Relaxed structures from a DFT study of these cases:
- an O vacancy with added 2 H near the interface of SiO2 on the polar faces of 4H-SiC
- an O vacancy near the interface of SiO2 on the polar faces of 4H-SiC

They can include metastable forms and reference structures, such as a clean host or a free molecule. Learned potentials proposed many of the starting structures, and made any amorphous part.

A periodic cell (C91H10O62Si120, charge +2), relaxed in r2SCAN:
283
Lattice="11.0972 0 0 -0.4268 11.089 0 -0.8096 0.6209 25.9901" pbc="T T T"
C 4.096 4.641 0.496
C 4.972 1.637 0.632
C 3.205 7.636 0.62
C 7.993 1.053 0.726
C 1.918 2.39 0.748
C 1.007 5.316 0.712
C 6.193 6.872 0.694
C 8.312 9.038 0.698
C 2.349 10.572 0.746
C 10.883 0.122 0.754
C 10.046 3.066 0.769
C 7.064 3.9 0.771
C 9.217 6.079 0.801
C 0.216 8.3 0.795
C 5.336 9.823 0.779
Si 3.659 2.901 1.226
Si 2.787 5.861 1.166
Si 6.629 2.185 1.346
Si 5.771 5.138 1.295
Si 4.912 8.094 1.336
Si 1.926 8.829 1.339
Si 7.064 10.332 1.27
Si 1.491 0.672 1.376
Si 0.639 3.59 1.372
Si 8.767 4.329 1.384
Si -0.193 6.595 1.429
Si 7.887 7.33 1.351
Si 10.017 9.51 1.378
Si 4.066 11.051 1.359
Si 9.663 1.378 1.487
C 2.776 5.85 3.119
C 6.619 2.158 3.232
C 3.646 2.903 3.155
C 5.753 5.119 3.192
C 7.901 7.326 3.231
C 4.903 8.078 3.216
C 1.931 8.813 3.227
C 7.059 10.319 3.188
C 4.059 11.043 3.237
C 1.493 0.676 3.255
C 9.627 1.397 3.322
C 0.644 3.619 3.252
C 8.761 4.364 3.257
C -0.197 6.579 3.282
C 10.026 9.53 3.256
Si 5.333 3.393 3.841
Si 2.365 4.132 3.816
Si 4.472 6.347 3.823
Si 1.521 7.079 3.848
Si 6.616 8.578 3.837
Si 6.194 0.436 3.86
Si 3.209 1.185 3.855
Si 0.234 1.904 3.916
Si 8.322 2.64 3.887
Si 10.469 4.851 3.889
Si 7.462 5.601 3.854
Si 9.606 7.812 3.887
Si 3.63 9.314 3.864
Si 0.643 10.034 3.879
Si 8.75 10.759 3.896
C 5.329 3.386 5.745
C 2.36 4.13 5.733
C 7.458 5.6 5.748
C 4.471 6.348 5.731
C 1.51 7.078 5.748
C 6.607 8.57 5.738
C 6.186 0.422 5.756
C 3.201 1.178 5.761
C 0.218 1.903 5.794
C 8.314 2.637 5.771
C 10.46 4.854 5.771
C 9.601 7.812 5.772
C 3.625 9.309 5.762
C 0.639 10.035 5.777
C 8.741 10.761 5.78
Si 1.497 0.674 6.404
Si 9.595 1.401 6.388
Si 6.601 2.143 6.379
Si 3.628 2.898 6.388
Si 0.656 3.633 6.382
Si 8.743 4.366 6.375
Si 5.745 5.116 6.364
Si 2.779 5.848 6.383
Si -0.201 6.583 6.373
Si 7.88 7.332 6.366
Si 4.901 8.072 6.374
Si 1.924 8.803 6.391
Si 10.026 9.537 6.4
Si 7.03 10.283 6.397
Si 4.052 11.031 6.393
C 7.87 7.336 8.248
C 1.488 0.675 8.302
C 9.586 1.396 8.268
C 6.59 2.132 8.27
C 3.622 2.89 8.296
C 0.654 3.632 8.268
C 8.739 4.362 8.259
C 5.735 5.116 8.255
C 2.769 5.845 8.29
C -0.204 6.586 8.256
C 4.896 8.069 8.277
C 1.917 8.802 8.29
C 10.02 9.54 8.291
C 7.022 10.284 8.296
C 4.043 11.026 8.298
Si 7 3.863 8.848
Si 9.17 6.119 8.835
Si 7.88 0.922 8.919
Si 4.89 1.656 8.946
Si 1.918 2.404 8.933
Si 10.047 3.113 8.856
Si 4.041 4.611 8.927
Si 1.061 5.351 8.915
Si 6.171 6.835 8.898
Si 3.197 7.569 8.922
Si 0.206 8.305 8.906
Si 8.303 9.05 8.908
Si 5.315 9.789 8.929
Si 2.339 10.528 8.923
Si -0.655 11.271 8.914
C 10.051 3.101 10.726
C 6.984 3.852 10.707
C 9.162 6.123 10.692
C 7.875 0.925 10.84
C 4.038 4.607 10.848
C 1.053 5.346 10.835
C 6.165 6.831 10.807
C 3.194 7.569 10.838
C 0.194 8.298 10.806
C 8.294 9.047 10.812
C 5.307 9.788 10.848
C 2.327 10.527 10.825
C -0.665 11.277 10.819
C 4.879 1.653 10.89
C 1.908 2.408 10.855
Si 8.731 4.359 11.118
Si 1.473 0.675 11.429
Si 9.583 1.43 11.45
Si 5.769 5.093 11.41
Si -0.258 6.563 11.407
Si 7.88 7.302 11.403
Si 1.897 8.798 11.427
Si 10.01 9.542 11.401
Si 6.604 2.168 11.465
Si 3.599 2.898 11.52
Si 0.603 3.626 11.463
Si 2.765 5.844 11.466
Si 4.9 8.063 11.477
Si 7.019 10.281 11.45
Si 4.018 11.003 11.495
C 8.731 4.342 12.847
C 1.468 0.67 13.316
C 5.806 5.08 13.306
C -0.289 6.533 13.321
C 7.892 7.272 13.316
C 1.874 8.792 13.314
C 10.001 9.554 13.283
C 9.57 1.455 13.44
C 6.61 2.177 13.417
C 0.559 3.629 13.435
C 2.779 5.858 13.383
C 4.91 8.058 13.442
C 7.015 10.279 13.354
C 4.006 10.984 13.442
C 3.571 2.913 13.52
Si 7.628 5.438 13.823
Si 8.345 2.883 13.898
Si 10.187 4.796 13.872
Si 4.544 6.3 13.948
Si 1.416 7.067 13.912
Si 9.59 7.808 13.864
Si 0.6 10.02 13.883
Si 8.722 10.785 13.935
Si 6.164 0.426 13.979
Si 3.152 1.141 14.018
Si 0.2 1.883 13.976
Si 5.339 3.414 13.999
Si 6.653 8.528 13.985
Si 3.547 9.22 14.05
Si 2.24 4.2 14.065
C 8.716 4.406 15.174
H 1.261 7.149 15.361
O 9.541 7.955 15.511
O 6.05 0.401 15.607
O 5.484 3.627 15.646
O 4.764 6.179 15.595
O 6.987 8.579 15.64
O 0.616 10.152 15.566
O 8.744 10.544 15.592
O 2.899 0.98 15.697
O 0.357 1.64 15.678
O 1.98 4.503 15.692
O 3.29 8.976 15.691
Si 8.49 9.028 16.12
Si 1.434 0.503 16.167
H 8.695 4.449 16.261
Si 5.157 4.925 16.552
H 10.305 1.735 16.946
Si 6.229 0.735 17.148
Si 2.366 5.166 17.12
Si 3.035 8.27 17.126
O 2.377 6.792 17.174
O 7.501 1.734 17.295
O 3.849 4.62 17.466
O 6.246 5.269 17.706
O 8.776 8.971 17.724
O 4.911 1.46 17.76
O 4.491 8.201 17.826
O 10.083 1.54 17.885
O 6.08 10.413 17.923
O 0.798 11.442 17.926
O 2.015 9.198 18.074
H 0.348 0.866 18.156
O 1.452 4.605 18.341
Si 8.622 2.114 18.374
O 8.742 3.721 18.534
O 8.891 6.437 18.721
Si 5.519 9.096 18.671
Si 8.327 7.93 18.84
Si 4.488 2.201 19.137
O 6.768 8.13 19.132
Si 1.313 10.189 19.126
O 2.903 2.545 19.167
Si 5.824 5.015 19.29
O 5.398 3.471 19.469
Si 8.662 5.008 19.509
Si 1.854 3.688 19.625
O 8.22 1.365 19.739
H 4.82 5.949 19.785
O 4.726 9.555 19.983
O 0.489 2.974 20.158
O 7.196 5.171 20.157
O 9.221 8.515 20.218
O 4.808 1.144 20.308
O 2.354 10.612 20.299
O 9.771 4.848 20.665
Si -0.676 9.784 20.689
Si 3.973 10.749 20.742
O 2.458 4.565 20.867
H 9.153 7.912 20.985
O 9.428 10.974 21.11
Si 8.723 1.105 21.25
Si -0.516 3.58 21.302
O 9.536 2.424 21.706
O 1.102 6.632 21.726
O -0.077 8.963 21.925
O 7.415 0.78 22.146
Si 1.704 5.181 22.178
O 4.529 10.643 22.247
O 0.432 4.178 22.479
Si 0.304 7.595 22.751
Si 5.659 11.497 23.074
O 10.006 6.845 23.165
O 2.57 5.467 23.498
O 5.276 1.591 23.771
O 1.228 7.917 24.011
O 8.892 4.479 24.068
O 4.185 3.708 24.218
O 2.682 1.587 24.338
O 9.789 2.045 24.298
O 5.108 6.013 24.291
O 3.991 8.218 24.258
O 6.72 8.261 24.26
O 2.403 10.127 24.312
O 8.746 10.391 24.305
O 6.198 10.661 24.318
O 0.034 11.267 24.306
Si 9.624 5.905 24.462
Si 3.73 5.174 24.616
Si 4.136 2.208 24.737
Si 5.364 7.528 24.821
Si 2.504 8.585 24.777
Si 7.362 9.677 24.846
Si 1.534 11.341 24.9
Si 9.668 11.644 24.888
Si 8.83 3.142 25.038
O 7.475 2.16 25.31
O -0.052 5.717 25.256
O 8.575 6.781 25.333
H 1.027 3.019 25.643
H 6.284 4.506 25.667
H -0.619 8.877 25.689
H 4.49 10.452 25.677

A periodic cell (C91H10O62Si120, charge +2), relaxed in r2SCAN:
283
Lattice="11.0972 0 0 -0.4268 11.089 0 -0.8096 0.6209 25.9901" pbc="T T T"
C 4.098 4.645 0.496
C 4.965 1.642 0.639
C 3.209 7.636 0.614
C 7.994 1.056 0.72
C 1.919 2.393 0.748
C 1.01 5.314 0.716
C 6.198 6.876 0.686
C 8.326 9.046 0.669
C 2.349 10.57 0.743
C 10.883 0.122 0.757
C 10.048 3.067 0.771
C 7.066 3.902 0.765
C 9.221 6.08 0.797
C 0.22 8.299 0.789
C 5.34 9.826 0.768
Si 3.658 2.908 1.231
Si 2.79 5.863 1.166
Si 6.629 2.188 1.341
Si 5.775 5.141 1.29
Si 7.893 7.333 1.339
Si 4.915 8.096 1.327
Si 1.931 8.827 1.336
Si 7.068 10.336 1.258
Si 1.498 0.675 1.377
Si 0.641 3.592 1.377
Si 8.768 4.332 1.382
Si -0.19 6.594 1.428
Si 10.023 9.506 1.376
Si 4.068 11.051 1.357
Si 9.66 1.382 1.489
C 2.779 5.852 3.117
C 6.622 2.159 3.225
C 3.647 2.906 3.155
C 5.756 5.121 3.186
C 7.905 7.331 3.219
C 4.906 8.08 3.207
C 1.933 8.813 3.221
C 10.028 9.53 3.25
C 7.063 10.319 3.176
C 4.061 11.043 3.232
C 1.495 0.676 3.252
C 9.629 1.398 3.32
C 0.646 3.619 3.252
C 8.763 4.366 3.252
C -0.194 6.58 3.279
Si 5.336 3.395 3.837
Si 2.367 4.134 3.817
Si 7.464 5.604 3.847
Si 4.475 6.349 3.819
Si 1.523 7.08 3.846
Si 6.618 8.579 3.829
Si 6.197 0.437 3.853
Si 3.212 1.187 3.852
Si 0.236 1.905 3.915
Si 8.323 2.642 3.885
Si 10.471 4.852 3.887
Si 9.608 7.812 3.883
Si 3.633 9.314 3.86
Si 0.647 10.034 3.875
Si 8.752 10.76 3.891
C 6.189 0.423 5.747
C 5.332 3.387 5.739
C 2.362 4.131 5.73
C 7.461 5.603 5.74
C 4.473 6.349 5.724
C 1.513 7.079 5.743
C 6.61 8.571 5.729
C 3.204 1.179 5.756
C 0.22 1.903 5.79
C 8.316 2.638 5.766
C 10.462 4.855 5.766
C 9.604 7.813 5.765
C 3.627 9.31 5.755
C 0.641 10.035 5.77
C 8.743 10.761 5.772
Si 1.5 0.674 6.401
Si 9.597 1.401 6.383
Si 6.603 2.144 6.374
Si 3.631 2.898 6.384
Si 0.658 3.634 6.379
Si 8.745 4.367 6.37
Si 5.747 5.117 6.358
Si 2.781 5.849 6.379
Si -0.198 6.584 6.369
Si 7.882 7.333 6.359
Si 4.903 8.073 6.368
Si 1.926 8.804 6.387
Si 10.028 9.538 6.395
Si 7.032 10.283 6.391
Si 4.055 11.032 6.387
C 5.737 5.116 8.247
C -0.201 6.586 8.248
C 7.872 7.337 8.239
C 1.492 0.675 8.296
C 9.589 1.397 8.26
C 6.591 2.133 8.262
C 3.625 2.89 8.29
C 0.657 3.632 8.262
C 8.741 4.363 8.251
C 2.772 5.846 8.283
C 4.898 8.069 8.268
C 1.919 8.803 8.282
C 10.023 9.541 8.283
C 7.024 10.285 8.287
C 4.046 11.027 8.29
Si 7.002 3.864 8.841
Si 9.172 6.119 8.828
Si 7.882 0.923 8.912
Si 4.892 1.657 8.942
Si 1.921 2.405 8.928
Si 10.049 3.113 8.85
Si 4.044 4.611 8.922
Si 1.064 5.351 8.909
Si 6.173 6.835 8.89
Si 3.199 7.57 8.916
Si 0.208 8.305 8.9
Si 8.305 9.05 8.9
Si 5.317 9.789 8.923
Si 2.343 10.528 8.919
Si -0.652 11.271 8.908
C 10.053 3.101 10.718
C 6.986 3.853 10.699
C 9.165 6.122 10.682
C 7.878 0.927 10.83
C 1.911 2.409 10.848
C 4.04 4.607 10.841
C 1.056 5.346 10.826
C 6.165 6.832 10.796
C 3.195 7.568 10.829
C 0.197 8.298 10.797
C 8.295 9.048 10.8
C 5.308 9.788 10.838
C 2.331 10.527 10.819
C -0.662 11.277 10.809
C 4.882 1.653 10.885
Si 8.733 4.359 11.111
Si 1.477 0.674 11.421
Si 9.585 1.429 11.442
Si 5.771 5.095 11.403
Si -0.255 6.563 11.398
Si 7.881 7.301 11.389
Si 1.9 8.798 11.422
Si 10.012 9.543 11.391
Si 7.021 10.283 11.439
Si 6.607 2.169 11.458
Si 3.602 2.899 11.517
Si 0.606 3.627 11.455
Si 2.767 5.844 11.461
Si 4.899 8.062 11.468
Si 4.023 11.003 11.494
C 8.734 4.343 12.84
C 1.473 0.669 13.306
C 5.808 5.081 13.298
C -0.287 6.532 13.309
C 7.892 7.271 13.294
C 1.876 8.793 13.308
C 10.004 9.553 13.267
C 7.015 10.28 13.336
C 9.573 1.453 13.429
C 6.614 2.18 13.407
C 0.562 3.63 13.425
C 2.78 5.858 13.376
C 4.906 8.056 13.427
C 4.015 10.985 13.446
C 3.574 2.913 13.515
Si 7.63 5.44 13.813
Si 9.588 7.807 13.846
Si 8.349 2.882 13.888
Si 10.19 4.797 13.864
Si 4.546 6.3 13.943
Si 1.416 7.067 13.906
Si 0.599 10.018 13.873
Si 8.721 10.779 13.923
Si 6.175 0.43 13.98
Si 3.157 1.14 14.013
Si 0.204 1.882 13.96
Si 5.343 3.415 13.993
Si 6.648 8.526 13.96
Si 3.549 9.218 14.05
Si 2.241 4.202 14.061
C 8.719 4.405 15.167
H 1.261 7.149 15.354
O 9.526 7.944 15.484
O 6.104 0.436 15.611
O 5.494 3.63 15.638
O 4.766 6.176 15.589
O 6.96 8.571 15.604
O 0.613 10.152 15.554
O 8.731 10.528 15.57
O 2.902 0.974 15.69
O 0.37 1.646 15.658
O 1.976 4.509 15.686
O 3.293 8.974 15.691
Si 8.463 9.006 16.099
Si 1.436 0.499 16.157
H 8.697 4.453 16.254
Si 5.162 4.925 16.55
H 10.363 1.831 16.903
Si 2.367 5.17 17.115
Si 3.04 8.275 17.133
Si 6.236 0.746 17.165
O 2.379 6.796 17.172
O 7.513 1.729 17.39
O 3.849 4.616 17.454
O 4.911 1.497 17.734
O 6.25 5.26 17.706
O 8.718 8.956 17.675
O 10.145 1.622 17.841
O 4.491 8.203 17.837
O 6.044 10.424 17.94
O 0.789 11.45 17.911
H 0.332 0.893 18.119
O 2.012 9.21 18.075
O 1.455 4.606 18.338
Si 8.687 2.116 18.403
O 8.742 3.711 18.648
Si 5.529 9.086 18.692
O 8.89 6.48 18.773
Si 8.37 8.009 18.92
Si 4.486 2.217 19.122
Si 1.304 10.212 19.118
O 2.896 2.542 19.172
O 6.776 8.151 19.16
Si 5.827 5.029 19.294
O 5.387 3.485 19.48
Si 1.852 3.692 19.624
Si 8.661 5.067 19.559
O 8.464 1.207 19.739
H 4.811 5.963 19.766
O 4.707 9.545 19.996
O 9.222 8.704 20.125
O 0.477 2.994 20.168
O 7.18 5.178 20.183
O 4.832 1.142 20.273
O 2.345 10.649 20.284
O 9.773 4.888 20.714
Si -0.699 9.638 20.656
Si 3.962 10.759 20.719
O 2.466 4.563 20.867
Si 8.69 1.173 21.318
Si -0.51 3.624 21.315
O 9.385 10.902 21.537
O 9.529 2.468 21.733
O 1.111 6.631 21.715
O -0.032 8.98 21.953
O 7.352 0.878 22.143
Si 1.718 5.19 22.175
O 4.494 10.678 22.239
O 0.454 4.182 22.497
H 9.326 10.586 22.487
Si 0.302 7.582 22.742
Si 5.613 11.517 23.076
O 10.024 6.833 23.183
O 2.582 5.486 23.494
O 5.258 1.59 23.818
O 1.233 7.9 24.009
O 8.894 4.478 24.07
O 4.168 3.71 24.218
O 6.725 8.26 24.25
O 8.758 10.412 24.23
O 2.664 1.59 24.343
O 9.797 2.049 24.299
O 5.114 6.011 24.292
O 3.996 8.222 24.253
O 2.398 10.123 24.307
O 6.216 10.661 24.275
O 0.029 11.26 24.305
Si 9.634 5.903 24.463
Si 3.73 5.181 24.615
Si 4.109 2.22 24.756
Si 5.367 7.527 24.813
Si 2.502 8.576 24.767
Si 7.365 9.674 24.818
Si 1.535 11.334 24.899
Si 9.679 11.663 24.91
Si 8.834 3.15 25.042
O 7.487 2.154 25.305
O -0.049 5.698 25.267
O 8.582 6.781 25.332
H 1.028 3.026 25.643
H 6.287 4.51 25.66
H -0.611 8.869 25.683
H 4.489 10.455 25.666

A periodic cell (C91H10O62Si120, charge +2), relaxed in r2SCAN:
283
Lattice="11.0972 0 0 -0.4268 11.089 0 -0.8096 0.6209 25.9901" pbc="T T T"
C 4.076 4.631 0.492
C 4.947 1.628 0.616
C 3.192 7.62 0.628
C 10.876 0.094 0.738
C 7.984 1.032 0.713
C 1.904 2.374 0.746
C 0.992 5.301 0.716
C 6.179 6.854 0.69
C 8.3 9.018 0.689
C 2.325 10.55 0.734
C 10.039 3.046 0.764
C 7.05 3.881 0.761
C 9.197 6.055 0.81
C 0.199 8.275 0.797
C 5.322 9.806 0.773
Si 3.641 2.891 1.229
Si 2.772 5.844 1.177
Si 6.616 2.166 1.332
Si 5.757 5.12 1.293
Si 4.903 8.077 1.341
Si 1.907 8.807 1.347
Si 7.052 10.313 1.269
Si 1.478 0.657 1.377
Si 0.627 3.574 1.378
Si 8.751 4.306 1.388
Si -0.211 6.573 1.438
Si 7.872 7.311 1.356
Si 10.003 9.485 1.381
Si 4.052 11.035 1.35
Si 9.651 1.357 1.483
C 2.764 5.833 3.12
C 1.481 0.657 3.249
C 6.607 2.137 3.218
C 3.634 2.887 3.151
C 5.741 5.1 3.187
C 7.888 7.309 3.23
C 4.892 8.061 3.215
C 1.917 8.795 3.226
C 7.048 10.3 3.183
C 4.045 11.026 3.225
C 9.618 1.376 3.314
C 0.633 3.601 3.251
C 8.749 4.342 3.255
C -0.211 6.56 3.285
C 10.013 9.511 3.253
Si 5.323 3.374 3.839
Si 2.354 4.114 3.822
Si 4.462 6.329 3.827
Si 6.605 8.56 3.841
Si 6.182 0.417 3.856
Si 3.197 1.168 3.855
Si 0.223 1.886 3.917
Si 8.31 2.619 3.886
Si 10.457 4.832 3.894
Si 7.451 5.581 3.856
Si 1.508 7.061 3.854
Si 9.593 7.793 3.893
Si 3.619 9.296 3.866
Si 0.631 10.016 3.883
Si 8.739 10.741 3.898
C 6.177 0.404 5.749
C 5.321 3.367 5.74
C 2.352 4.112 5.732
C 7.45 5.582 5.745
C 4.462 6.33 5.729
C 1.502 7.061 5.748
C 6.598 8.553 5.737
C 3.192 1.16 5.756
C 0.209 1.885 5.79
C 8.305 2.617 5.766
C 10.451 4.836 5.77
C 9.593 7.795 5.772
C 3.615 9.291 5.758
C 0.63 10.017 5.774
C 8.732 10.743 5.777
Si 1.489 0.656 6.408
Si 9.587 1.383 6.391
Si 6.593 2.124 6.381
Si 3.621 2.879 6.391
Si 0.648 3.615 6.387
Si 8.735 4.347 6.378
Si 5.737 5.097 6.366
Si 2.77 5.83 6.388
Si -0.209 6.565 6.379
Si 7.872 7.314 6.37
Si 4.892 8.054 6.377
Si 1.915 8.786 6.396
Si 10.018 9.519 6.405
Si 7.022 10.265 6.4
Si 4.044 11.013 6.395
C 7.865 7.319 8.246
C 1.483 0.657 8.3
C 9.582 1.379 8.264
C 6.584 2.114 8.266
C 3.617 2.872 8.293
C 0.649 3.614 8.267
C 8.734 4.344 8.256
C 5.729 5.098 8.252
C 2.763 5.828 8.289
C -0.209 6.568 8.256
C 4.889 8.051 8.274
C 1.911 8.784 8.288
C 10.015 9.522 8.29
C 7.017 10.267 8.293
C 4.037 11.008 8.294
Si 6.995 3.845 8.849
Si 9.165 6.101 8.839
Si 7.877 0.905 8.923
Si 4.885 1.638 8.949
Si 1.913 2.386 8.937
Si 10.042 3.095 8.86
Si 4.036 4.593 8.93
Si 1.055 5.332 8.922
Si 6.166 6.817 8.9
Si 3.191 7.552 8.928
Si 0.201 8.287 8.913
Si 8.298 9.033 8.913
Si 5.31 9.771 8.932
Si 2.333 10.51 8.929
Si -0.66 11.253 8.919
C 10.05 3.083 10.725
C 6.982 3.835 10.704
C 9.16 6.106 10.692
C 7.876 0.909 10.838
C 4.035 4.591 10.844
C 1.049 5.326 10.838
C 6.163 6.814 10.804
C 3.19 7.552 10.839
C 0.193 8.281 10.809
C 8.292 9.031 10.812
C 5.304 9.769 10.844
C 2.324 10.509 10.826
C -0.668 11.26 10.816
C 4.878 1.634 10.886
C 1.905 2.391 10.852
Si 8.73 4.341 11.12
Si 1.469 0.659 11.437
Si 5.768 5.077 11.41
Si -0.259 6.546 11.415
Si 7.878 7.286 11.405
Si 1.895 8.782 11.441
Si 10.01 9.527 11.41
Si 9.585 1.414 11.46
Si 6.603 2.149 11.464
Si 3.598 2.881 11.521
Si 0.601 3.605 11.475
Si 2.761 5.826 11.471
Si 4.897 8.044 11.481
Si 7.016 10.266 11.452
Si 4.016 10.983 11.501
C 8.733 4.326 12.847
C 1.467 0.655 13.311
C 5.807 5.063 13.301
C -0.289 6.518 13.327
C 7.892 7.257 13.312
C 1.874 8.776 13.327
C 10.006 9.542 13.285
C 7.011 10.266 13.348
C 9.577 1.442 13.444
C 6.613 2.16 13.407
C 0.558 3.605 13.444
C 2.777 5.838 13.384
C 4.91 8.036 13.439
C 4.009 10.963 13.44
C 3.574 2.895 13.504
Si 7.629 5.423 13.821
Si 8.348 2.865 13.898
Si 10.189 4.778 13.876
Si 4.543 6.277 13.949
Si 1.416 7.05 13.924
Si 9.589 7.798 13.868
Si 0.605 10.016 13.91
Si 8.721 10.773 13.93
Si 6.161 0.414 13.982
Si 3.149 1.123 14.015
Si 0.21 1.854 14.023
Si 5.341 3.393 13.987
Si 6.652 8.513 13.982
Si 2.242 4.175 14.062
Si 3.55 9.198 14.063
C 8.713 4.393 15.171
H 1.27 7.119 15.377
O 9.528 7.946 15.508
O 6.042 0.424 15.612
O 5.502 3.596 15.631
O 4.758 6.135 15.595
O 6.976 8.572 15.629
O 0.644 10.155 15.574
O 8.728 10.54 15.573
O 2.921 0.98 15.666
O 0.386 1.612 15.711
O 1.991 4.464 15.691
O 3.323 8.929 15.704
Si 8.479 9.027 16.115
Si 1.483 0.488 16.252
H 8.693 4.442 16.256
Si 5.165 4.882 16.547
H 10.399 1.694 17.13
Si 2.393 5.106 17.119
Si 3.128 8.206 17.145
Si 6.194 0.782 17.153
O 2.468 6.724 17.175
O 7.416 1.842 17.309
O 3.866 4.527 17.463
O 6.248 5.257 17.696
O 8.762 9.032 17.695
O 4.866 1.489 17.781
O 4.608 8.175 17.811
O 6.073 10.474 17.941
O 1.093 11.393 17.898
O 9.992 1.563 18.006
O 2.137 9.048 18.172
Si 8.578 2.234 18.338
O 1.457 4.555 18.339
O 8.73 3.841 18.524
Si 5.578 9.119 18.68
O 8.934 6.576 18.769
Si 8.424 8.097 18.945
Si 1.468 10.249 19
Si 4.511 2.228 19.176
O 6.843 8.239 19.214
O 2.932 2.568 19.318
Si 5.837 5.042 19.283
O 5.431 3.493 19.507
Si 8.665 5.143 19.489
Si 1.847 3.7 19.661
O 8.11 1.539 19.76
H 4.809 5.965 19.753
O 4.734 9.557 19.975
O 7.2 5.243 20.153
O 9.303 8.775 20.175
O 4.889 1.157 20.328
O 0.487 2.988 20.268
O 2.394 10.651 20.296
Si -0.603 9.793 20.458
O 9.786 4.951 20.643
H -0.337 0.951 20.684
Si 4.003 10.762 20.722
O 2.398 4.68 20.862
O 9.724 11.315 20.958
Si 8.579 1.358 21.252
Si -0.534 3.719 21.323
O 1.049 6.777 21.727
O 9.482 2.576 21.751
O -0.128 9.204 22.094
O 7.415 0.834 22.196
Si 1.678 5.308 22.169
O 4.535 10.649 22.247
O 0.397 4.326 22.509
Si 0.227 7.616 22.816
H -0.06 9.912 22.799
Si 5.62 11.508 23.098
O 9.951 6.876 23.202
O 2.551 5.597 23.486
O 5.243 1.61 23.789
O 8.903 4.449 24.059
O 1.143 7.99 24.056
O 4.032 3.701 24.166
O 0.016 11.142 24.24
O 2.627 1.56 24.324
O 9.822 2.013 24.29
O 5.099 5.976 24.297
O 3.957 8.166 24.254
O 6.685 8.254 24.252
O 2.416 10.112 24.306
O 8.73 10.36 24.278
O 6.192 10.667 24.32
Si 9.594 5.887 24.476
Si 3.687 5.187 24.605
Si 4.072 2.215 24.728
Si 5.346 7.497 24.82
Si 2.493 8.571 24.798
Si 7.338 9.656 24.84
Si 1.521 11.304 24.898
Si 9.654 11.603 24.882
Si 8.847 3.113 25.035
O 7.498 2.121 25.293
O -0.073 5.721 25.256
O 8.525 6.74 25.339
H 1.012 3.008 25.64
H 6.277 4.495 25.656
H -0.638 8.845 25.693
H 4.481 10.431 25.671
